bare Ir(111) surface, surface Ir atom (bonded to 9 Ir, and to Hf of the adsorbate; 0.1 Å above the adsorbate-free surface's top heavy atom; one of 2 alike) beside intact adsorbed HfCp(NMe2)3, surface coverage 0.98 nm⁻² by r2SCAN on r2SCAN+rVV10 geometries (remark: partly dissociated, with a bond stretched by over 18%) => ground-state Bader charge of Ir -0.35 e, net Bader charge of the core-ionized iridium atom, core-hole charge included -0.48 e
cubic Ni-Al compound NiAl (Pm-3m), vacancy-mediated iridium diffusion, substitutional on the Ni site, paired with V_Ni by DFT (r2SCAN) => Bader charge of Ir in the lowest-energy configuration -3.86 e, Ir magnetic moment in the lowest-energy configuration 0 μ_B, relaxation volume Ω_rel of the lowest-energy state 1.8 Å^3, shortest Ir-Al distance in the lowest-energy state 2.52 Å, shortest Ir-Ni distance in the lowest-energy state 2.83 Å
extra iridium atom in organosilicate glass (SiCOH) with one methyl group per three Si, q = +1, ensemble mean over amorphous models, lowest-energy site in each by DFT (r2SCAN) (remark: the glass is a bond-switching model) => Bader charge of Ir 0.04 e, total magnetic moment 0.0 μ_B
hexagonal TiB2 (titanium boride) (P6/mmm), Ir_i migration by DFT (r2SCAN) => Bader charge of Ir in the lowest-energy configuration -1.61 e, Ir magnetic moment in the lowest-energy configuration 0 μ_B, relaxation volume Ω_rel of the lowest-energy state 26.7 Å^3, shortest Ir-B distance in the lowest-energy state 1.97 Å, shortest Ir-Ti distance in the lowest-energy state 2.49 Å
interstitially incorporated Ir in amorphous Zn2SiO4, q = +2, ensemble mean over amorphous models, lowest-energy site in each by DFT (r2SCAN) (remark: a learned potential made the glass) => Bader charge of Ir 0.92 e, total magnetic moment 1 μ_B